Crystal & Symmetry & System & Theory & Remark & Result & expt. \\
\hline
Hf$_3$ZrCN$_2$ & No. 160 & P$_\text{N}$ (next to 6 Hf), 1 in 8 & hybrid DFT (HSE06) & doubtful: it includes the strain energy of another functional's geometry & ΔE$_{sub}$ 2.24 eV & - \\
Cr$_3$Ni$_5$ & No. 65 & Co$_\text{Ni}$ (site 1 of 3), 1 in 20 & DFT (r2SCAN) & doubtful: the cell isn't fully relaxed & ΔE$_{sub}$ 0.39 eV & - \\
YbCu$_4$Al$_8$ & No. 71 & Yb$_\text{Al}^{×}$ (14-fold site), 26-atom cell, from the pure elements & MACE-MPA-0 (machine-learned potential) & - & formation energy E$_f$ 0.40 eV & - \\
(1 0 0) Y$_5$PtSe$_4$ surface & No. 139 & 4.0 Å film & hybrid DFT (HSE06) & - & work function φ 3.14 eV & - \\
Fe4Pt3Pd2 & C2/m & (001) surface, 23.0 Å film & DFT (r2SCAN) & - & work function φ 4.83 eV & - \\
In2Sn7 & P-31m & - & vdW-DF-cx & doubtful: it includes the strain energy of another functional's geometry & formation energy -0.01 eV atom⁻¹ & - \\
Ni$_3$AgAl$_4$ & No. 229 & - & DFT (r2SCAN) & - & DOS near E$_F$ (about ±0.4 eV) 0.361 states/eV per atom; ΔH$_{mix}$ relative to NiAl (Pm$\bar{3}$m) and AgAl (Pm$\bar{3}$m) 61.15 meV per atom & - \\
BeAg2SnS4 & I-4 & In substituting for Sn, 1 in 4 & hybrid DFT (HSE06) & doubtful: it includes the strain energy of another functional's geometry & ΔE$_{sub}$ 0.73 eV & - \\
(0 1 0) AgCd$_2$GaSe$_4$ surface & No. 8 & 4.2 Å film & hybrid DFT (HSE06) & - & CBM depth below vacuum 3.53 eV & - \\
(11$\bar{2}$0) NiCu$_3$Al$_3$ surface & No. 160 & 4.0 Å film & hybrid DFT (HSE06) & - & computed E$_{gap}$ 0.00 eV & - \\
Fe2Pt2Pd5 & C2/m & - & vdW-DF & - & total magnetic moment per atom 0.90 μB per atom & - \\
padmaite (PdBiSe) & - & Ni$_\text{Pd}$, 1 in 8 & DFT (r2SCAN) & - & ΔE$_{sub}$ 0.52 eV & - \\
(1 0 0) Sc$_5$GeS$_5$ surface & No. 12 & 11.0 Å film & hybrid DFT (HSE06) & doubtful: it includes the strain energy of another functional's geometry & surface energy 1.56 J/m^2 & - \\
(1 1 0) In$_2$S$_3$ surface & No. 44 & 11.2 Å film & HISS & - & valence band maximum below the vacuum level 7.67 eV & - \\
IrRh$_2$In$_3$ & No. 65 & - & PET-OMat-S (machine-learned potential) & without LO-TO splitting & highest-frequency Γ mode without LO–TO splitting 185 cm-1 & - \\
(10$\bar{1}$1) hexagonal Y$_2$O$_3$ surface & No. 164 & 5.5 Å film & DFT (r2SCAN) & - & surface energy 1.71 J/m^2 & Y2O3 (cubic, Ia-3): mean surface energy 1.66 J/m² (surface enthalpy) \\
Y$_3$Rh$_2$In & No. 123 & - & r2SCAN+rVV10 & - & DOS near E$_F$ (about ±0.2 eV) 0.492 states/eV per atom & - \\
Sc$_2$RuPd & No. 123 & - & DFT (PBEsol) & without LO-TO splitting & highest-frequency Γ mode without LO–TO splitting 325 cm-1 & - \\
CrSCl & P3m1 & sheet, 2 layers & r2SCAN+rVV10 & doubtful & valence band maximum below the vacuum level 7.02 eV & - \\
PbMn$_2$Br$_6$ & No. 12 & - & TASK & - & highest spin moment of any atom 4.628 μB & - \\
BaPbOsO$_6$ & No. 149 & Xe$_\text{i}^{×}$, 27-atom cell, from the pure elements & hybrid DFT (HSE06) & - & formation energy E$_f$ 2.20 eV & - \\
Mg$_2$YAs$_2$ & - & slab cut parallel to the (11$\bar{2}$0) plane, about 11 Å thick (on the ordered crystal's own axes), with Al for the outermost Mg & TASK & - & DOS near E$_F$ (about ±0.2 eV) 0.196 states/eV per atom & - \\
(0 1 0) HgZn$_2$SSe$_2$ surface & No. 8 & 8.0 Å film & DFT (PBEsol) & - & surface energy 0.32 J/m^2 & - \\
MgCu$_2$SiSe$_4$ & No. 31 & B$_\text{Si}$, 1 in 4 & DFT (PBEsol) & - & ΔE$_{sub}$ 1.17 eV & - \\